{"compound": "orthorhombic In₃Pd₁₃", "space_group": "Amm2", "system": "point defect Cd_In (next to 1 In and 11 Pd), sublattice concentration 1/6", "method": "SevenNet-0 (machine-learned potential)", "substitution energy [eV]": 0.72}
{"compound": "monoclinic ZnCd₄Se₂Te₃", "space_group": "C2", "system": "point defect Sb_Te (site 3 of 3), sublattice concentration 1/9", "method": "DFT-PBEsol", "substitution energy [eV]": 1.55}
{"compound": "monoclinic AlGa₅As₅Sb", "space_group": "Cm", "system": "point defect Bi_Sb, sublattice concentration 1/4", "method": "DFT-PBEsol", "substitution energy [eV]": 0.55}
{"compound": "Nb5Te4", "space_group": "I4/m", "system": "Na substituting for Nb (12-fold site), 1 in 15", "method": "hybrid DFT (HSE06)", "substitution energy [eV]": 2.42}
{"compound": "β-ZrSi", "space_group": "Cmcm", "system": "point defect Bi_Si, sublattice concentration 1/12", "method": "DFT-PBEsol", "substitution energy [eV]": 2.99}
{"compound": "orthorhombic Zn₃AgBa₂", "space_group": "Fmmm", "system": "point defect Au_Ag, sublattice concentration 1/4", "method": "DFT-PBEsol", "substitution energy [eV]": -0.89}
{"compound": "In4PAsSb2", "space_group": "P3m1", "system": "Te substituting for As, 1 in 4", "method": "r2SCAN+rVV10", "substitution energy [eV]": 0.37}
{"compound": "chalcopyrite CuGaS2", "space_group": "I-42d", "system": "Na substituting for Ga, 1 in 8", "method": "DFT (LDA)", "remark": "doubtful: it includes the strain energy of another functional's geometry", "substitution energy [eV]": 1.22}
{"compound": "L12 MnNi3", "space_group": "Pm-3m", "system": "Pb substituting for Mn, 1 in 8", "method": "DFT (r2SCAN)", "remark": "doubtful", "substitution energy [eV]": 1.95}
{"compound": "PtN2", "space_group": "Pa-3", "system": "Y substituting for Pt, 1 in 8", "method": "hybrid DFT (HSE06)", "remark": "doubtful: it includes the strain energy of another functional's geometry", "substitution energy [eV]": -0.92}
{"compound": "Sc7Cl12", "space_group": "R-3", "system": "In substituting for Sc (6-fold site), 1 in 14", "method": "DFT (r2SCAN)", "substitution energy [eV]": 2.17}
{"compound": "monoclinic ZnRuCa", "space_group": "C2/m", "system": "point defect La_Ca, sublattice concentration 1/12", "method": "r2SCAN+SOC", "remark": "doubtful: it includes the strain energy of another functional's geometry", "substitution energy [eV]": -0.20}
{"compound": "MgLaAg2", "space_group": "P63/mmc", "system": "In substituting for Ag, 1 in 16", "method": "mBEEF", "remark": "doubtful: it includes the strain energy of another functional's geometry", "substitution energy [eV]": -0.28}
{"compound": "tavorite CoLiSO₄F", "system": "point defect Fe_Co (site 1 of 2), sublattice concentration 1/4", "method": "DFT (r2SCAN)", "substitution energy [eV]": -0.36}
{"compound": "orthorhombic AgPd₃", "space_group": "Cmmm", "system": "point defect Zn_Pd (next to 4 Ag and 8 Pd), sublattice concentration 1/27", "method": "DFT (r2SCAN)", "substitution energy [eV]": -1.20}
{"compound": "monoclinic Ga₂InPAs₂", "space_group": "Cm", "system": "point defect Te_As (next to 3 Ga and 1 In), sublattice concentration 1/12", "method": "DFT (r2SCAN)", "remark": "doubtful", "substitution energy [eV]": 1.12}
{"compound": "tetragonal MnLaSiN", "space_group": "P4/nmm", "system": "point defect Zn_Mn, sublattice concentration 1/8", "method": "DFT-PBEsol", "substitution energy [eV]": 0.45}
{"compound": "In3AlAs2Sb2", "space_group": "Amm2", "system": "Ge substituting for In (site 2 of 2), 1 in 12", "method": "hybrid DFT (HSE06)", "remark": "doubtful: it includes the strain energy of another functional's geometry", "substitution energy [eV]": 1.27}
{"compound": "cubic NbAlSr₂O₆", "space_group": "Fm3̄m", "system": "point defect Mo_Nb, sublattice concentration 1/4", "method": "hybrid DFT (HSE06)", "remark": "doubtful: it includes the strain energy of another functional's geometry", "substitution energy [eV]": 3.68}
{"compound": "Ti3AuH3", "space_group": "Pm-3n", "system": "Mo substituting for Ti, 1 in 12", "method": "WC", "remark": "doubtful: it includes the strain energy of another functional's geometry", "substitution energy [eV]": 1.23}
{"compound": "rhombohedral Y₈SiSe₃S₄", "space_group": "R3̄m", "system": "point defect Te_Se, sublattice concentration 1/6", "method": "DFT (r2SCAN)", "substitution energy [eV]": 1.25}
{"compound": "tetragonal CuY₂Ca", "space_group": "P4/mmm", "system": "point defect Au_Cu, sublattice concentration 1/8", "method": "vdW-DF3-opt1", "remark": "doubtful: it includes the strain energy of another functional's geometry", "substitution energy [eV]": -1.24}
{"compound": "Pd3Se4", "space_group": "R-3m", "system": "S substituting for Se (site 1 of 2), 1 in 16", "method": "DFT (r2SCAN)", "remark": "doubtful: it includes the strain energy of another functional's geometry", "substitution energy [eV]": 0.15}
{"compound": "trigonal Al₃Cu₂", "space_group": "P3̄m1", "system": "point defect As_Cu, sublattice concentration 1/12", "method": "DFT-PBEsol", "remark": "doubtful", "substitution energy [eV]": 1.27}